| crystal | space group | case | functional | remark | result |
|---|---|---|---|---|---|
| Zn₂GaO₂N | No. 36 | temperature: 600, bands: hse06, carriers: electrons, doping: 19 | AMSET without the carriers' screening of phonons (r2SCAN's bands fitted to HSE06's, with spin-orbit coupling) | - | n-type carrier mobility at 600 K computed with AMSET 71 cm² V⁻¹ s⁻¹; AMSET electron mobility along the second-best axis at 600 K 71 cm² V⁻¹ s⁻¹; Fröhlich scattering fraction for electrons in the impurity-free crystal at 600 K 92 %; inverse electron lifetime due to polar phonons in the impurity-free crystal at 600 K 91.5 per ps; electron drift mobility μ computed using AMSET at a carrier density of 10¹⁹ cm⁻³ and 600 K 48 cm² V⁻¹ s⁻¹; AMSET n-type conductivity at 600 K for n = 10¹⁹ cm⁻³ 76 S/cm |
| La₃Au₂N | No. 63 | - | GGA-PBEsol | - | formation energy per atom -0.95 eV/atom |
| LiNi₃AlO₅ | No. 12 | temperature: 300, mass of: Al, mass: 110.4 | Boltzmann equation in r2SCAN+U, with Al's mass set to 110.4 | without scattering by spins | lattice thermal conductivity along the b axis at 300 K (BTE, r2SCAN+U) with the atomic mass of one element modified 8.50 W/m·K; r²SCAN+U Boltzmann transport lattice thermal conductivity κ_lat along c at 300 K with one element assigned a different mass 10.34 W/m·K |
| GaAlP2 | P-4m2 | - | Boltzmann equation in r2SCAN | - | proportion of κL due to wave-like phonon tunnelling at 300 K (Boltzmann equation, r2SCAN) 0.10 %; highest-to-lowest directional ratio of lattice thermal conductivity κl at 300 K obtained by solving the BTE with r2SCAN force constants 1.32; minimum over directions of the lattice thermal conductivity κl at 300 K from r2SCAN Boltzmann transport 43.25 W/m·K; mean ratio of phonon line width to phonon frequency at 300 K (DFT-BTE, r2SCAN) 0.44 %; average lattice thermal conductivity at 300 K from the Boltzmann transport equation with r2SCAN 52.55 W/m·K; average lattice thermal conductivity at 300 K for a grain size of 20 nm (r2SCAN) 7.5 W/m·K |